First-principles data

1. anatase TiO2 (I41/amd) doped with F on 3.12% of the O sites (1.8×10²¹ cm⁻³), periodic dopants in charge state q = 0, undoped lattice parameters from r2SCAN, w/o SOC: r2SCAN meta-GGA (remark: not checked against measurements) band velocity relative to the undoped band's (corrected for the array's band folding, at the Fermi surface) 0.95, spectral weight kept by the unfolded band (at the Fermi surface) 97 %, share of the band on F (at the Fermi surface) 0.1 %, share of the band on the replaced atom before doping (at the Fermi surface) 0.1 %
2. amorphous Ga-Zn mixed oxide with a molar Ga-to-Zn ratio of 2:1, O atom (bonded to 2 Ga and 1 Zn at 1.82 to 1.95 Å), undefected host, quenched structure no. 4: LAK on r²SCAN geometries (remark: such values missed their lab check; a learned potential made the glass) quadrupole coupling C_Q of ¹⁷O 5.38 MHz
3. NH2NH on acac-precovered Ru(10-15) (1.8 acac/nm²), 1.69 nm² cell, acac: acetylacetonate: rev-vdW-DF2 net Bader charge on the adsorbate -0.15 e, work function change on adsorption 0.00 eV, highest harmonic wavenumber of the adsorbate 3414 cm-1
4. hydroxylated α-Al2O3(1-102) with 4.1 μ1-OH and 4.1 μ-OH per nm², etch step *Al + *OH + HF(g) + NH3(g) → *Al-F + H2O(g) + NH3(g) (HF turning OH into H2O, with NH3 as the proton's relay), cell area 1.22 nm²: r²SCAN+rVV10 (remark: the saddle covers only a later part of the step) lower bound on the transition state's imaginary frequency 361 cm-1
5. amorphous In-Zn mixed oxide with a molar In-to-Zn ratio of 1:5, Zn atom (neighbours O at 1.91, 1.94 and 1.96 Å; H at 1.67 Å; nearest metal Zn at 2.76 Å; 1.67 Å from the defect) at interstitial H (charge -1; as H on metal; nearest metals Zn at 1.7 Å, Zn at 1.7 Å, Zn at 1.9 Å, Zn at 3.1 Å and Zn at 3.2 Å): HSE06 ΔSCF on r²SCAN geometries (remark: not checked against measurements; a learned potential made the glass; usually not the lowest form at this charge; without the cell's charged background, about 0.2 eV higher per unit of positive charge) core-level Zn 2p binding-energy shift (relative to its element's mean in the defect-free film) 0.48 eV
6. amorphous oxide with a metal composition of In:Ga:Zn = 1:4:1, O atom (bonded to 2 Ga; to 3 Ga without the defect; 1.58 Å from the defect) at interstitial H (charge +1; as a hydroxyl; nearest metals Ga at 2.3 Å, Zn at 2.4 Å, Zn at 2.4 Å, Ga at 2.7 Å and Ga at 3.0 Å): r2SCAN meta-GGA (remark: such values missed their lab check; a learned potential made the glass; the sign means little, as η is near 1) quadrupole coupling C_Q of ¹⁷O 4.01 MHz, field-gradient asymmetry η 0.99
7. 4H-SiC [P63mc], Mg on Si's site next to interstitial C, on the quasi-cubic site of Si, net spin 0 μB at charge 0 and 1 μB at charge -1: HSE06 hybrid DFT transition level above valence band (0/-1) 1.88 eV, transition level below conduction band (0/-1) 1.26 eV
8. reaction TiCp(NH)Cl3* → TiCpCl3* + NH* on N/Ti-terminated TiN(100): harmonic transition-state theory on rev-vdW-DF2 (remark: this method missed its lab check on barriers; an adsorbed state has a lower form, perhaps behind a barrier) log10 of the backward rate constant in s⁻¹ (300 °C, per site at unit coverages) 7.1
9. subsurface interstitial P under the Si-terminated Mo3Si(110) surface, 1.5 P atoms/nm², most stable site up to 2.15 Å deep: rev-vdW-DF2 (remark: a host atom moved far off its site; metastable, as a structure with a displaced host atom lies lower) vibrational frequency of P in the fixed host (lowest of three modes) 218 cm⁻¹, vibrational frequency of P in the fixed host (middle of three modes) 246 cm⁻¹, vibrational frequency of P in the fixed host (highest of three modes) 490 cm⁻¹
10. the reaction SiBrI2* → SiBrI* + I* on Sc/Si-terminated ScSi(010) (axes c < a < b): r²SCAN+rVV10//rev-vdW-DF2 (remark: not checked against measurements) reaction energy (each species adsorbed separately) -1.20 eV
11. amorphous oxide with a metal composition of In:Ga:Zn = 2:1:1, O atom (bonded to 3 In and 1 Ga; 3.36 Å from the defect) at interstitial H (charge -1; as a hydroxyl; nearest metals In at 2.4 Å, Ga at 2.5 Å, In at 2.8 Å, In at 2.8 Å and In at 3.2 Å): LAK on r²SCAN geometries (remark: such values missed their lab check; a learned potential made the glass; it may ionize in a larger cell; metals trap two of the electrons, and in HSE06 such forms are almost never as stable as charge +1; includes a lasting rearrangement of the glass) quadrupole coupling C_Q of ¹⁷O 1.93 MHz
12. bare (10-10)-oriented GaN surface, ordered monolayer of the amine C12H27N (R-NH2 → RNH2*, R = dodecyl), surface density 4.06 molecules per nm², 2 in each cell: rev-vdW-DF2 (remark: this kind of calculation missed its lab check; such changes were mostly too negative; protons moved, so the layer isn't quite the equation's product) change in work function on coating (the step in the vacuum level, with no band bending) -1.83 eV